According to DFT (PBEsol), orthorhombic WCu4Al (Cmmm) has an isotropic aggregate VP of 4.957 km/s, a transverse acoustic velocity vT in polycrystalline form of 2.280 km/s and a Debye temperature ΘD from the average sound velocity of 328.9 K.

At the DFT (PBEsol) level, cubic NiSn2 (Fm-3m) shows an isotropic aggregate VP of 4.142 km/s, a transverse acoustic velocity vT in polycrystalline form of 2.056 km/s and a Debye temperature ΘD from the average sound velocity of 253.9 K.

At the r2SCAN meta-GGA level, orthorhombic CrRh5 (Cmmm) shows an isotropic aggregate VP of 6.201 km/s, a transverse acoustic velocity vT in polycrystalline form of 3.625 km/s and a Debye temperature ΘD from the average sound velocity of 501.2 K.

According to DFT (PBEsol), Mg3ZnSe4 (P-43m) has an isotropic aggregate VP of 4.457 km/s, a transverse acoustic velocity vT in polycrystalline form of 2.136 km/s and a Debye temperature ΘD from the average sound velocity of 243.9 K.

At the PET-MAD-S 1.6 (machine-learned potential) level, cubic La3CSb (Pm-3m) shows an isotropic aggregate VP of 4.132 km/s, a transverse acoustic velocity vT in polycrystalline form of 2.381 km/s and a Debye temperature ΘD from the average sound velocity of 260.5 K.

At the DFT (PBEsol) level, rhombohedral KMgZnBO3Cl2 (R3) shows an isotropic aggregate VP of 4.663 km/s, a transverse acoustic velocity vT in polycrystalline form of 2.472 km/s and a Debye temperature ΘD from the average sound velocity of 298.8 K.

According to PET-OMat-S (machine-learned potential), cubic InNiSn (F-43m) has an isotropic aggregate VP of 3.937 km/s, a transverse acoustic velocity vT in polycrystalline form of 2.078 km/s and a Debye temperature ΘD from the average sound velocity of 254.0 K.

According to DFT (PBEsol), CdMg2S2O (Cm) has an isotropic aggregate VP of 5.183 km/s, a transverse acoustic velocity vT in polycrystalline form of 2.369 km/s and a Debye temperature ΘD from the average sound velocity of 297.2 K.

According to DFT (PBEsol), orthorhombic Nb6Cu3Ag (Amm2) (remark: doubtful: it relaxed to a cell whose proportions differ from the given one's by over 8%) has an isotropic aggregate VP of 5.365 km/s, a transverse acoustic velocity vT in polycrystalline form of 2.664 km/s and a Debye temperature ΘD from the average sound velocity of 354.7 K.

According to DFT (PBEsol), cubic Hf4Au4In3Ga (P-43m) has an isotropic aggregate VP of 4.060 km/s, a transverse acoustic velocity vT in polycrystalline form of 2.151 km/s and a Debye temperature ΘD from the average sound velocity of 258.4 K.

According to PET-OMat-S (machine-learned potential), cubic BaCa2Mg (Fm-3m) has an isotropic aggregate VP of 3.276 km/s, a transverse acoustic velocity vT in polycrystalline form of 1.669 km/s and a Debye temperature ΘD from the average sound velocity of 164.8 K.

At the PET-MAD-S 1.6 (machine-learned potential) level, monoclinic InGaAl2P2Sb2 (P2) shows an isotropic aggregate VP of 4.822 km/s, a transverse acoustic velocity vT in polycrystalline form of 2.682 km/s and a Debye temperature ΘD from the average sound velocity of 300.7 K.

According to DFT (PBEsol), orthorhombic Ir6Cu3MgZn2 (Cmm2) (remark: doubtful: it relaxed to a cell whose proportions differ from the given one's by over 8%) has an isotropic aggregate VP of 4.645 km/s, a transverse acoustic velocity vT in polycrystalline form of 2.532 km/s and a Debye temperature ΘD from the average sound velocity of 352.6 K.

At the DFT (PBEsol) level, RbCdIrBr4Cl2 (C2) shows an isotropic aggregate VP of 2.323 km/s, a transverse acoustic velocity vT in polycrystalline form of 1.166 km/s and a Debye temperature ΘD from the average sound velocity of 122.4 K.

At the HSE06 hybrid DFT level, cubic Rb2NaCaF6 (Fm-3m) shows an isotropic aggregate VP of 3.671 km/s, a transverse acoustic velocity vT in polycrystalline form of 1.558 km/s and a Debye temperature ΘD from the average sound velocity of 200.3 K.

According to DFT (PBEsol), rhombohedral Mg2SnSiO6 (R3) has an isotropic aggregate VP of 7.833 km/s, a transverse acoustic velocity vT in polycrystalline form of 4.473 km/s and a Debye temperature ΘD from the average sound velocity of 686.9 K.

At the DFT (PBEsol) level, cubic ordered Mg0.25Zn0.75Se (P-43m) shows an isotropic aggregate VP of 4.397 km/s, a transverse acoustic velocity vT in polycrystalline form of 2.235 km/s and a Debye temperature ΘD from the average sound velocity of 261.0 K.

At the SevenNet-0 (machine-learned potential) level, cubic V6CoPd (Pm-3) shows an isotropic aggregate VP of 5.690 km/s, a transverse acoustic velocity vT in polycrystalline form of 2.126 km/s and a Debye temperature ΘD from the average sound velocity of 303.5 K.

According to PET-OMat-S (machine-learned potential), cubic NiIn4 (Pm-3m) has an isotropic aggregate VP of 3.220 km/s, a transverse acoustic velocity vT in polycrystalline form of 1.549 km/s and a Debye temperature ΘD from the average sound velocity of 176.9 K.

At the HSE06 hybrid DFT level, Ca2Ru4Ge2AsP (Amm2) shows an isotropic aggregate VP of 5.580 km/s, a transverse acoustic velocity vT in polycrystalline form of 3.269 km/s and a Debye temperature ΘD from the average sound velocity of 417.2 K.

At the DFT (PBEsol) level, orthorhombic Ba2Ag3P (Pmm2) shows an isotropic aggregate VP of 3.409 km/s, a transverse acoustic velocity vT in polycrystalline form of 1.792 km/s and a Debye temperature ΘD from the average sound velocity of 199.1 K.

According to PET-MAD-S 1.6 (machine-learned potential), LiZrIrSn (F-43m) has an isotropic aggregate VP of 4.513 km/s, a transverse acoustic velocity vT in polycrystalline form of 2.336 km/s and a Debye temperature ΘD from the average sound velocity of 303.2 K.

At the DFT (PBEsol) level, tetragonal ordered MnIn0.5Al0.5 (P4/mmm) shows an isotropic aggregate VP of 5.670 km/s, a transverse acoustic velocity vT in polycrystalline form of 3.238 km/s and a Debye temperature ΘD from the average sound velocity of 440.5 K.

At the SevenNet-0 (machine-learned potential) level, spinel Fe2PbO4 (remark: not the ground state) shows an isotropic aggregate VP of 4.327 km/s, a transverse acoustic velocity vT in polycrystalline form of 1.669 km/s and a Debye temperature ΘD from the average sound velocity of 237.2 K.